Calculated properties

scalar-relativistic LDA gives the Li–Pb pair (neutral atoms, isolated) (lowest electronic state found, relative to the separate atoms) (remark: not checked against measurements; lacks spin-orbit coupling, which matters here) an interaction energy (2.2 Å apart) of -1.310 eV.
r2SCAN-D4//ωB97X-D3(BJ) gives gaseous AgCl(NH3) (name: amminechlorosilver) (remark: not checked against measurements) a vertical ionization energy of 9.06 eV, an adiabatic ionization energy of 9.06 eV, a vertical electron affinity of 0.49 eV, an adiabatic electron affinity (the anion is in loosely held pieces) of 0.59 eV and an anion vertical detachment energy (the anion is in loosely held pieces) of 1.97 eV.
rev-vdW-DF2 predicts that an ordered monolayer of the phosphonic acid C6H7O3P (R-PO(OH)2 → RPO3H* + H*, R = phenyl, H* on a surface anion) on pristine m-ZrO2(-111) (remark: not checked against measurements; a small difference, which magnifies errors; at one density or more, protons moved, so the layer isn't quite the equation's product) has a reaction energy per added molecule (on going from 2.25 to 4.51 per nm², negative if favourable) of -2.0 eV.
r2SCAN+rVV10 gives CF3CH2OH adsorbed on α-cristobalite SiO2(101) with 4.9 single silanols per nm² (coverage 0.61 per nm², intact) a shortest hydrogen bond (O-H···O, from the adsorbate's H to the acceptor) of 1.73 Å, a largest change in O-H bond length on adsorption of 0.023 Å, a largest change in C-F bond length on adsorption of -0.014 Å and a largest change in C-O bond length on adsorption of 0.010 Å.
LDA gives rutile TiO2 ((111) film strained 25% of the way to the lattice of MoO2, space group C2/c, the ideal rutile cell's axes a ≤ b) (remark: not checked against measurements) a lattice constant a of 4.588 Å, a lattice constant b of 4.588 Å, a lattice constant c of 2.909 Å, a volume per formula unit of 30.61 Å³ and a largest deviation of a cell angle from 90° of 0.7 degrees.
CCSD(T)//ωB97X-D3(BJ) gives the appearance of Cl⁺ from gaseous InCl(NH2)2 under electron impact (co-products: In(NH2)2 + 2 e⁻) (remark: not checked against measurements) a thermochemical threshold energy at 0 K of 16.96 eV.
RPBE//r2SCAN+rVV10 predicts that the reaction N-H* + HfCl4 → N-HfCl3* + HCl (first ligand exchange) on β-Si3N4(10-10) surface with 4.5 NH2/nm² and 4.5 NH/nm² (1.32 nm² cell) (remark: not checked against measurements) has an adsorption energy before reaction (negative if bound) of -0.81 eV, a reaction energy (from the separated reactants to the separated products) of 0.41 eV, a reaction energy (from the separated reactants to the separated products, at the best site found) of 0.30 eV, a reaction energy (from the separated reactants to the adsorbed products, before desorption) of -0.47 eV and a desorption energy of the gaseous product of 0.88 eV.
optB88-vdW//rev-vdW-DF2 gives the reaction Ir(EtCp)(cod)* → Ir(cyclo[CCH2CH2CHCHCH2CH2CH])(EtCp)* + H* on Ir(111) (cod: 1,5-cyclooctadiene) (remark: this method puts whole depositions too far uphill) a reaction energy (each species adsorbed separately) of -2.39 eV.
r²SCAN gives H interstitial in an amorphous Ga-Zn mixed oxide (Ga:Zn = 2:1 by moles of metal) (charge 0, with H bonded to Zn at 1.71 Å, Ga at 1.91 Å, and 2.35 Å from the nearest O) (remark: a learned potential made the glass) a Bader charge of H of -0.16 e.
ωB97M-V//ωB97X-D3(BJ) gives the gas-phase dissociation WSCl2⁻ → WSCl⁻ + Cl (remark: not checked against measurements; a ground state's spin is unsure) a dissociation energy at 0 K of 4.41 eV.
scalar-relativistic CCSD(T) gives the Lu–Pt pair (neutral atoms, isolated) (lowest electronic state found, head-on collision, by centre-of-mass energy) (remark: not checked against measurements; lacks spin-orbit coupling, which matters here) a distance of closest approach (at 1 eV) of 1.774 Å, a distance of closest approach (at 3 eV) of 1.724 Å, a distance of closest approach (at 10 eV) of 1.608 Å, a distance of closest approach (at 30 eV) of 1.436 Å and a distance of closest approach (at 100 eV) of 1.204 Å.
HSE gives C on Si's site next to N on Si's site in diamond cubic Si (Fd-3m) (charge 0, spin 1/2, about C3v symmetry, nucleus: Si with 4 Si at 2.35 to 2.36 Å, 6.14 Å from the atom with the most spin, mean of 3 alike) (remark: sensitive to the k-mesh; the isotropic part lacks core polarization) a principal ²⁹Si hyperfine value (smallest in size) of -3.06 MHz, a principal ²⁹Si hyperfine value (middle in size) of -3.08 MHz and a principal ²⁹Si hyperfine value (largest in size) of -6.23 MHz.